| compound | case | theory | remark | result |
|---|---|---|---|---|
| gaseous MoO2Cl(OEt) | name: chloro(ethoxo)dioxomolybdenum | ωB97X-D3(BJ) | - | net Hirshfeld charge on the Mo atom 0.94 e; stockholder (Hirshfeld) charge on each O atom attached solely to the central Mo -0.33 e; net Hirshfeld charge on the Cl atom -0.19 e; partial charge of the coordinated ethoxy group in the Hirshfeld scheme -0.09 e |
| gaseous MoF2(NH2) | name: amidodifluoromolybdenum | ωB97X-D3(BJ) | - | net Hirshfeld charge on the Mo atom 0.73 e; partial charge per F atom (Hirshfeld) -0.30 e; net Hirshfeld charge on the amido (NH2) group -0.12 e; Hirshfeld spin population ρ_spin(Mo) 2.75; Hirshfeld spin population per F atom 0.09; sum of Hirshfeld atomic spin populations over the amido ligand 0.07 |
| gaseous Mo(iPr)Cl5 | name: pentachloro(isopropyl)molybdenum | ωB97X-D3(BJ) | - | net Hirshfeld charge on the Mo atom 0.65 e; isopropyl Hirshfeld charge 0.13 e; least positive Hirshfeld partial charge among the chlorine atoms -0.23 e; highest net charge on an individual chlorine atom from Hirshfeld population analysis -0.10 e |
| gaseous Mo(NtBu)2(NMe2)⁻ | singlet, anion of: bis(tert-butylimido)(dimethylamido)molybdenum | ωB97X-D3(BJ) | - | net Hirshfeld charge on the Mo atom 0.35 e; Hirshfeld charge on each tert-butylimido ligand -0.52 e; net charge on the dimethylamino ligand from Hirshfeld population analysis -0.32 e |
| gaseous MoCp(CO)2(NO)⁻ | doublet, anion of: dicarbonyl(cyclopentadienyl)(nitrosyl)molybdenum | ωB97X-D3(BJ) | - | net Hirshfeld charge on the Mo atom 0.32 e; Hirshfeld charge on the Cp ligand -0.34 e; Hirshfeld fragment charge of each CO ligand -0.29 e; Hirshfeld charge on the nitrosyl ligand -0.39 e; Hirshfeld spin population ρ_spin(Mo) -0.05; Hirshfeld spin population on the Cp ligand 0.04 |
| gaseous MoO2(NEtMe)⁺ | singlet, cation of: (ethylmethylamido)dioxomolybdenum | ωB97X-D3(BJ) | - | net Hirshfeld charge on the Mo atom 1.15 e; least positive Hirshfeld partial charge among the oxygen atoms -0.27 e; highest net charge on an individual oxygen atom from Hirshfeld population analysis -0.25 e; Hirshfeld charge on the NEtMe ligand 0.38 e |
| gaseous MoCl(PMe3)⁻ | quintet, anion of: chloro(trimethylphosphine)molybdenum | ωB97X-D3(BJ) | - | net Hirshfeld charge on the Mo atom -0.39 e; net Hirshfeld charge on the Cl atom -0.48 e; Hirshfeld charge on the trimethylphosphine ligand -0.13 e; Hirshfeld spin population ρ_spin(Mo) 3.57; Hirshfeld spin population ρ_spin(Cl) 0.08; spin population on PMe₃ (Hirshfeld) 0.36 |
| gaseous MoCl3 | name: molybdenum trichloride | ωB97X-D3(BJ) | - | net Hirshfeld charge on the Mo atom 0.56 e; partial charge per Cl atom (Hirshfeld) -0.19 e; Hirshfeld spin population ρ_spin(Mo) 2.69; Hirshfeld spin population per Cl atom 0.10 |
| gaseous Mo(NtBu)2(NH2)⁺ | singlet, cation of: amidobis(tert-butylimido)molybdenum | ωB97X-D3(BJ) | - | net Hirshfeld charge on the Mo atom 0.97 e; Hirshfeld charge on each tert-butylimido ligand 0.02 e; net Hirshfeld charge on the amido (NH2) group 0.00 e |
| gaseous Mo(iPr)Cl5⁺ | doublet, rearranged, cation of: pentachloro(isopropyl)molybdenum | ωB97X-D3(BJ) | - | net Hirshfeld charge on the Mo atom 0.69 e; least positive Hirshfeld partial charge among the chlorine atoms -0.02 e; highest net charge on an individual chlorine atom from Hirshfeld population analysis 0.06 e; Hirshfeld spin population ρ_spin(Mo) 0.77; lowest Hirshfeld spin population (Nα − Nβ) on one Cl atom 0.01; highest Cl Hirshfeld spin population 0.09 |
| gaseous MoCl4(NEtMe)⁻ | triplet, anion of: tetrachloro(ethylmethylamido)molybdenum | ωB97X-D3(BJ) | - | net Hirshfeld charge on the Mo atom 0.56 e; partial charge per Cl atom (Hirshfeld) -0.35 e; Hirshfeld charge on the NEtMe ligand -0.12 e; Hirshfeld spin population ρ_spin(Mo) 1.68; Hirshfeld spin population per Cl atom 0.08; spin population on the NMeEt fragment from Hirshfeld analysis -0.01 |
| gaseous Mo(iPrCp)H2⁺ | triplet, rearranged, cation of: dihydrido(isopropylcyclopentadienyl)molybdenum | ωB97X-D3(BJ) | - | net Hirshfeld charge on the Mo atom 0.58 e; Hirshfeld spin population ρ_spin(Mo) 1.77 |
| gaseous MoCl3(PMe3) | name: trichloro(trimethylphosphine)molybdenum | ωB97X-D3(BJ) | a ground state's spin is unsure | net Hirshfeld charge on the Mo atom 0.46 e; partial charge per Cl atom (Hirshfeld) -0.28 e; Hirshfeld charge on the trimethylphosphine ligand 0.40 e; Hirshfeld spin population ρ_spin(Mo) 2.41; lowest Hirshfeld spin population (Nα − Nβ) on one Cl atom 0.13; highest Cl Hirshfeld spin population 0.17 |
| gaseous Mo(PhEt)⁺ | doublet, cation of: (ethylbenzene)molybdenum | ωB97X-D3(BJ) | - | net Hirshfeld charge on the Mo atom 0.69 e; Hirshfeld charge on the ethylbenzene ligand 0.32 e; Hirshfeld spin population ρ_spin(Mo) 0.96; Hirshfeld spin population on the ethylbenzene ligand 0.04 |
| gaseous MoCp(CO)2⁺ | triplet, cation of: dicarbonyl(cyclopentadienyl)molybdenum | ωB97X-D3(BJ) | a ground state's spin is unsure | net Hirshfeld charge on the Mo atom 0.58 e; Hirshfeld charge on the Cp ligand 0.27 e; Hirshfeld fragment charge of each CO ligand 0.07 e; Hirshfeld spin population ρ_spin(Mo) 1.59; Hirshfeld spin population on the Cp ligand 0.15; ρ_spin per CO ligand (Hirshfeld) 0.13 |
| gaseous Mo(PhEt) | name: (ethylbenzene)molybdenum | ωB97X-D3(BJ) | - | net Hirshfeld charge on the Mo atom 0.41 e; Hirshfeld charge on the ethylbenzene ligand -0.41 e |